Q: What does HSE06+D3 give for ordered GaSe0.5S0.5 (space group P63mc)?
A: The energy of formation is -0.7 eV per atom.